First-principles data

* Sn3TiO8(100) surface (space group Pc): DFT (r2SCAN) surface energy 1.4 J m-2
* layered lithium cobalt oxide: r²SCAN+U+rVV10 calculated lowest direct bandgap 2.94 eV
* Al2Ca3SrGe2O12 (space group R3m): r²SCAN+rVV10 current spin polarization P (majority minus minority) -23 %, root-mean-square Fermi speed ⟨v_F²⟩^(1/2) 2.38 10⁵ m/s, ωp,min over all directions 2.29 eV, resistivity–MFP product 22.0 10⁻¹⁶ Ω m², ρλ along the best axis 21.4 10⁻¹⁶ Ω m², resistivity times electron mean free path along the axis where the product is largest 23.4 10⁻¹⁶ Ω m²
* Sn3Na2CsSb3 (space group P3m1), temperature: 300: Boltzmann equation in r²SCAN+rVV10 lattice thermal conductivity (κxx + κyy + κzz)/3 at 300 K (r2SCAN, BTE) 1.00 W m⁻¹ K⁻¹, smallest principal value of the lattice thermal conductivity tensor at 300 K from the Boltzmann transport equation with r²SCAN 0.57 W m⁻¹ K⁻¹, κL,max/κL,min at 300 K (r2SCAN, BTE) 2.12, average phonon linewidth-to-frequency ratio at 300 K from the Boltzmann transport equation with r2SCAN 4.34 %, relative coherence contribution to the lattice thermal conductivity at 300 K (BTE, r2SCAN) 9.75 %
* Pt2PdMnO6 (space group Cmmm): r²SCAN+U calculated lowest direct bandgap 0.92 eV
* AgRbSe2(211) surface (space group P4/mbm): r²SCAN+rVV10 surface energy 0.3 J m-2
* HfTa2ON4 (space group Cmcm), temperature: 300, grain: 20: Boltzmann equation in the hybrid HSE06 mean phonon thermal conductivity at 300 K from Boltzmann transport with the HSE06 hybrid functional 7.75 W m⁻¹ K⁻¹, min. principal κL (300 K, BTE, HSE06) 7.19 W m⁻¹ K⁻¹, highest-to-lowest directional ratio of lattice thermal conductivity κl at 300 K obtained by solving the BTE with HSE06 1.22, average phonon linewidth-to-frequency ratio at 300 K from the Boltzmann transport equation with HSE06 2.31 %, off-diagonal share of the lattice thermal conductivity at 300 K in an HSE06 BTE calculation 4.52 %, average lattice thermal conductivity at 300 K for a grain size of 20 nm (HSE06) 3.1 W m⁻¹ K⁻¹
* SnZnK2Se4 (space group I-42m): DFT (r2SCAN) average volume per atom 28 Å3/atom
* LiAuGe2Cl6 (space group P1), (1-32) surface: DFT (r2SCAN) surface energy 0.1 J m-2
* Cr2O3 (space group R-3c): r²SCAN+U enthalpy of formation -2.4 eV atom⁻¹ [measured: formation enthalpy = -1139.7 kJ/mol, or -2.3624 eV/atom (298 K)]
* TiGd2O5 (space group Pnma): DFT (r2SCAN) (remark: without LO-TO splitting) maximum zone-center phonon frequency (no LO-TO splitting) 852 cm-1
* LaSc3Te6 (space group Cmc21): hybrid DFT (HSE06) calculated energy gap 1.2 eV
* Ti4O3NF4 (space group P4/mmm): DFT (r2SCAN) enthalpy of formation -3.2 eV atom⁻¹
* Cs3KNa2Y2O2F10 (space group C2/c): hybrid DFT (HSE06) calculated energy gap 5.2 eV
* Li6BP3O8 (space group Imm2): r²SCAN+rVV10 magnetic moment 0.0 μB per atom
* Y2O2HF (space group R3m), temperature: 300: Boltzmann equation in PET-MAD, on a structure that the potential relaxed and DFT didn't orientationally averaged κph at T = 300 K from the BTE with MLIP force constants 11.17 W m⁻¹ K⁻¹, lattice thermal conductivity (LTC) along the highest-LTC direction, MLFF-based BTE, 300 K 11.33 W m⁻¹ K⁻¹, lowest principal lattice thermal conductivity (LTC) at 300 K from a phonon BTE calculation with a machine learning potential (MLP) 10.86 W m⁻¹ K⁻¹, κph anisotropy ratio (max/min, 300 K, MLFF + BTE) 1.04, average lattice thermal conductivity without isotope scattering at 300 K from the Boltzmann transport equation with a machine-learned interatomic potential 11.18 W m⁻¹ K⁻¹, mode-averaged relative phonon linewidth ⟨Γ/ω⟩ (MLFF + BTE, 300 K) 2.09 %
* Ag9Ti4C3(0001) surface (space group P-3m1): DFT (r2SCAN) surface energy 0.9 J m-2
* BeBi2B2O7 (space group P-42_1m): hybrid DFT (HSE06) calculated energy gap 3.7 eV
* W3Zn2O8 (space group P6_3mc): DFT (r2SCAN) average volume per atom 11 Å3/atom
* NbZr6Y5N12(112) surface (space group P4/mmm): DFT (PBEsol) surface energy 1.4 J m-2
* AcAl2LaO6 (space group Fm-3m), temperature: 300, mass of: Ac, mass: 144.2: Boltzmann equation in PET-MAD, on a structure that the potential relaxed and DFT didn't, with Ac's mass set to 144.2 proportion of lattice thermal conductivity due to intermode tunnelling at 300 K (Boltzmann transport, ML interatomic potential, modified mass for one element) 5.38 %, four-phonon scattering fraction for heat-carrying phonons at 300 K (BTE, MLIP, one element's mass changed) 8.5 %, mean free path Λ50 at which the normalized cumulative κ_lat reaches 0.5 (BTE with an ML potential, one element's mass modified, T = 300 K) 7.8 nm, κ_lat(300 K) along the a axis from the BTE with MLIP force constants and mass substitution on one element 10.50 W m⁻¹ K⁻¹, κL along b at 300 K (BTE, MLIP, one element's mass modified) 10.50 W m⁻¹ K⁻¹, c-axis lattice thermal conductivity κl at T = 300 K from Boltzmann transport with a machine-learning force field (MLFF) and a modified mass for one atomic species 10.50 W m⁻¹ K⁻¹
* AlFeN2(112) surface (space group P-4m2): DFT (r2SCAN) surface energy 2.2 J m-2
* PtTe (space group P6_3mc): DFT (PBEsol) ρ(300 K) with SOC for 8 nm × 8 nm wire 30.5 μΩ cm
* TaNb4Cd5 (space group Amm2): DFT (r2SCAN) average volume per atom 20 Å3/atom